First-principles data

r²SCAN ΔSCF run on magnesium oxide MgO [Fm3̄m], N–Ti complex (N_O–Ti_Mg), charge +1, atom: N with 1 Ti at 1.82 Å and 5 Mg at 2.15 to 2.23 Å, part of the defect (remark: such values missed their lab check) finished: N 1s binding energy minus that of nitrogen substituting for oxygen in charge state -1 = 2.71 eV, initial-state N 1s binding-energy shift with respect to the N_O defect with charge -1 = 3.08 eV, final-state screening term in ΔE_B(N 1s) relative to N_O(q = -1) = -0.37 eV
DLPNO-CCSD(T)/CBS//B3LYP-D4 plus ωB97M-V/SMD solvation run on aqueous cleavage of the Si-C bond of SiF3-C≡CH (a cluster model of a low-k film, as made or after a plasma) by acid hydrolysis with H3O⁺, associative pathway, 3 additional explicit waters, etchant concentration 1 mol/L (remark: this method missed its lab check; probably too high, as the hydronium must stay beside the bond) finished: Δ‡G at 25 °C (greatest increase from the reactants or any preceding local minimum) = 143.5 kJ mol⁻¹, common logarithm of the transition-state theory (TST) rate per bond per second in 1 molar etchant at 25 °C = -12.4
DFT (r2SCAN) run on AlN [P63mc], ordered alloy with Sn on 1 of 8 Al sites, wurtzite structure, neutral Al7SnN8 cell of symmetry Cm, in tension along [0001], other stresses relaxed (remark: the cell distorts with no load, and only one orientation of that was followed) finished: strain perpendicular to both the pulling direction and [1̄21̄0] at 11.9% axial extension = -1.8 %, strain perpendicular to both the pulling direction and [1̄21̄0] at 12.5% axial extension = -1.8 %
HSE06 on r²SCAN geometries run on a-In–Ga–Zn–O with cation ratio In:Ga:Zn = 2:1:3, In atom (bonded to 5 O at 2.03 to 2.57 Å), no defects, quench #6 (remark: such values missed their lab check, which had only other elements; a learned potential made the glass) finished: ¹¹⁵In NQCC (C_Q) = -294 MHz
DFT (r2SCAN) run on hafnium nitride HfN [Fm3̄m], Ge solute, chemical-potential range limited by precipitation of the pure elements or by vacancies forming spontaneously, without other compounds as competing phases (remark: this method missed its lab check) finished: activation energy for Hf-vacancy-mediated diffusion at equilibrium under Hf-rich conditions, referenced to the most stable site = 5.95 eV, equilibrium E_a for N-vacancy-assisted diffusion from the ground-state site, Hf-rich = 3.38 eV, equilibrium E_a for Hf-vacancy-assisted diffusion from the ground-state site, N-rich = 3.30 eV, activation energy for N-vacancy-mediated diffusion at equilibrium under N-rich conditions, referenced to the most stable site = 4.26 eV
CCSD(T)//ωB97X-D3(BJ) run on gas-phase dissociative ionization e⁻ + GeH(NMe2) → GeH + NMe2⁺ (rearranged) + 2 e⁻ (remark: not checked against measurements) finished: thermodynamic energy threshold E_thr at 0 K = 9.14 eV
ωB97M-V/SMD//B3LYP-D4 run on the aqueous cleavage of the B-O bond of BF2-OSi(OH)3 (a cluster model of borosilicate glass) by H2F3⁻, 3 further explicit waters, etchant at 1 mol/L, associative path (remark: this method missed its lab check) finished: complexation free energy at 25 °C (reactant complex minus separated reactants) = 0.5 kJ mol⁻¹, ΔG(INT1, adduct) at 25 °C relative to separated reactants = -37.6 kJ mol⁻¹, relative free energy at 25 °C of the adduct formed as the second intermediate, with the sum of the isolated reactants set to zero = -19.9 kJ mol⁻¹, Gibbs energy of the third transition state relative to the separated reactants (B-F forms and B-O breaks, 25 °C) = 23.5 kJ/mol, G_rel of the product complex (25 °C, reference: infinitely separated reactants) = -79.1 kJ mol⁻¹
DFT (PBEsol) run on diffusion of the interstitial O along the coincidence interface of Al3Sc(111) with Ru(0001), 3:13 coincidence cell, rotation angle 16.1°, Ru strained by 2.7% and 2.7% (remark: the same calculation in r2SCAN missed its lab check; an idealized interface) finished: point-defect segregation energy from bulk Al₃Sc (negative if exothermic) = -0.54 eV